Computed values

crystal; symmetry; functional; remark; result
tetragonal W₂B(211) deposited on cubic GeTe(100); -; r²SCAN+rVV10; -; "shortest nearest-neighbour distance across the interface 2.14 Å; interface dipole (ID) 0.661 eV"
hexagonal TaB₂(10-11) deposited on rhombohedral GeSb₂Te₄(0001); -; r²SCAN+rVV10; -; "shortest nearest-neighbour distance across the interface 2.40 Å; interface dipole (ID) 0.112 eV"
R32 Ni3S2(01-12) on P3121 BaZnO2(10-12), fit 2; -; r²SCAN+rVV10 with HSE06 band edges; this method failed a lab check: a barrier's change between two metals on one substrate; "Schottky barrier Φn 1.02 eV; Schottky barrier Φp 2.96 eV"
α-W(110) deposited on tetragonal SnO₂(110); -; r²SCAN+rVV10; -; "shortest nearest-neighbour distance across the interface 2.12 Å; interface dipole (ID) -1.07 eV"
hexagonal MoTe₂(0001) deposited on γ-AgI(110), lattice match 3; -; r²SCAN+rVV10; -; "work of separation W_sep 0.151 J/m2; shortest nearest-neighbour distance across the interface 2.90 Å; interface dipole (ID) -0.633 eV"
Pm-3m YAg(110) on F-43m HfPdSn(110); -; r²SCAN+rVV10; -; "shortest nearest-neighbour distance across the interface 2.78 Å; interface dipole (ID) -0.985 eV"
Mg₃Ga₂Se₆; R3; DFT-HSE06; -; "electron complexity factor (HSE06) 0.9; HSE06 electron effective mass along the lightest direction 0.27 m₀; me* (HSE06, heaviest direction) 0.27 m₀; smallest HSE06-calculated vertical energy difference between the electron band and the next band near the CB edge 1.47 eV; assured n-type complexity factor calculated with the HSE06 hybrid functional 0.9; assured DOS mass md* for electrons from HSE06 0.26 m₀"
face-centered cubic Ag(110) deposited on orthorhombic Bi₂TeO₅(100); -; r²SCAN+rVV10; this method failed a lab check: work of separation; work of separation W_sep 0.629 J/m2
P41212 TeO2(101) on P42/mbc SeO2(100); -; r²SCAN+rVV10; -; "work of separation W_sep 0.227 J/m2; shortest nearest-neighbour distance across the interface 2.55 Å; interface dipole (ID) 0.234 eV"
Cr/In₂AsP(001); -; DFT-r2SCAN; -; specific interface energy γi 1.10 J/m2
P-3m1 Nd2O3(0001) on P63/mmc MoS2(0001); -; r²SCAN+rVV10; -; "work of separation W_sep 0.348 J/m2; shortest nearest-neighbour distance across the interface 3.08 Å; interface dipole (ID) -0.0478 eV"
tetragonal ZrH₂(112) deposited on NaCl-type NdTe(100), lattice match 2; -; r²SCAN+rVV10; -; "work of separation W_sep 1.12 J/m2; shortest nearest-neighbour distance across the interface 2.39 Å; V_CPD 0.122 eV"